Computed values

formula & symmetry & case & functional & atomic volume [Å^3/atom] \\
\hline
Rb2ScO6Cl & Fm-3m, no. 225 & - & r2SCAN & 12 \\
PbSnTe2 & R3m & +2.4% uniaxial strain along [1-100] & r2SCAN & 36 \\
IrAl5 & Pmmm, no. 47 & - & LDA & 15 \\
PbHgTe2 & Pmn21, no. 31 & at a pressure of 1 GPa & PET-OMat-S (machine-learned potential) & 34 \\
SiTeS & Ima2, no. 46 & - & LDA & 28 \\
YMn2Si2 & Fmmm & - & r2SCAN & 16 \\
LaFeNiSi2 & I-4m2 & - & PBEsol & 16 \\
Hf2In2N & R-3m, no. 166 & at a pressure of 8 GPa & HSE06 & 18 \\